Simulation summary

[HSE06+D3(BJ)] Ca8Bi4SO in Cmmm (remark: doubtful: it includes the strain energy of another functional's geometry): energy of mixing from Ca4Bi2O and Ca4Bi2S in the I4/mmm structure = -18.39 meV/atom